First-principles data

In2Ga4O9 in P-3c1 by r2SCAN meta-GGA → rigidity modulus 84 GPa, Young's modulus 223 GPa
GaV3O8 in Cm by r2SCAN+U → rigidity modulus 62 GPa, Young's modulus 164 GPa
Ca2Pt2Ge in Fdd2 by r2SCAN meta-GGA → rigidity modulus 35 GPa, Young's modulus 92 GPa
ordered Cd0.5Zn0.5SiAs2 in I-4 by r2SCAN+rVV10 → rigidity modulus 41 GPa, Young's modulus 103 GPa
YFeW2O8 in P-1 by r2SCAN+U → rigidity modulus 67 GPa, Young's modulus 176 GPa
Ti3Ni4As4 in P-43m by r2SCAN meta-GGA → rigidity modulus 73 GPa, Young's modulus 188 GPa
Cd2OS in Pna21 by r2SCAN+U → rigidity modulus 17 GPa, Young's modulus 47 GPa
NdFeAl4 in Pmma, spin polarization neglected by r2SCAN meta-GGA → rigidity modulus 67.8 GPa, Young's modulus 165 GPa
Mn4Co8GaSi3 in R-3m by r2SCAN meta-GGA → rigidity modulus 123 GPa, Young's modulus 312 GPa
Ca2ZrSi4O12 in P21/m by r2SCAN meta-GGA → rigidity modulus 48 GPa, Young's modulus 123 GPa
CuMn5S8 in F-43m by r2SCAN meta-GGA → rigidity modulus 17 GPa, Young's modulus 48 GPa
Li3SrCuN2 in I4_1md by r2SCAN meta-GGA → rigidity modulus 37 GPa, Young's modulus 95 GPa
Si5O(PO4)6 in R-3 by r2SCAN+rVV10 → rigidity modulus 72 GPa, Young's modulus 170 GPa
K2NiF4-type Sr2VO4 by r2SCAN meta-GGA → rigidity modulus 78 GPa, Young's modulus 200 GPa
Ti6Ga2C in P4/mmm by DFT (PBEsol) → rigidity modulus 81 GPa, Young's modulus 205 GPa
C4S2F12 in P2_1/c by r2SCAN+D4 → rigidity modulus 7 GPa, Young's modulus 17 GPa
alpha-PbO2-type germanium dioxide in Pbcn by r2SCAN meta-GGA → rigidity modulus 148 GPa, Young's modulus 375 GPa; vs experiment: GeO2 (amorphous): Young's modulus 43 GPa; GeO2 (rutile structure, P42/mnm): shear modulus 150.8 GPa (298 K, isotropic average)
Mg3Al2Se6 in R-3m by r2SCAN meta-GGA → rigidity modulus 19 GPa, Young's modulus 48 GPa
CaGeTe2 in P4/mmm by r2SCAN+rVV10 → rigidity modulus 29.9 GPa, Young's modulus 74.1 GPa
CuTaO3 in C2/m by r2SCAN meta-GGA → rigidity modulus 32 GPa, Young's modulus 81 GPa
ordered Hg0.2Cd0.8S in R3m by r2SCAN+rVV10 → rigidity modulus 15 GPa, Young's modulus 43 GPa
FePt2Be in P4/mmm by r2SCAN meta-GGA → rigidity modulus 105 GPa, Young's modulus 272 GPa
Ca3SiBr2 in C2/m by r2SCAN meta-GGA → rigidity modulus 16 GPa, Young's modulus 41 GPa
MnFe3Al4 in P4/mmm by r2SCAN meta-GGA → rigidity modulus 72 GPa, Young's modulus 182 GPa